Mn$_2$AlOsO$_6$ [#146]
functional: r2SCAN+U
crystal density: 6.85 g/cm3

HgZnTe2 [P-4m2]
functional: HSE06
computed smallest valence-to-conduction band separation at the same k-point: 0.90 eV

PtInAl [#129]
functional: r²SCAN
formation enthalpy: -0.8 eV per atom

VO(OH) [#36]
functional: r2SCAN+rVV10
formation enthalpy: -2.1 eV per atom

BeSiO$_3$ [#39]
functional: G0W0 with the Bethe-Salpeter equation (from r2SCAN)
energy of the lowest-lying direct excitonic state at the G₀W₀+BSE level: 8.49 eV
computed exciton binding energy included in the optical gap: 0.98 eV

LiMn$_2$F$_5$ [#63]
functional: r2SCAN+U
total magnetic moment per atom: 0.0 Bohr magnetons per atom

Zn$_2$Hf$_3$Ta$_2$O$_{13}$ [#1]
functional: HSE06
formation enthalpy: -2.9 eV per atom

Co2AsO6 [C2/m]
functional: r2SCAN+U
crystal density: 4.98 g/cm3
E$_{hull}$ (compound itself excluded from the hull): 88 meV/atom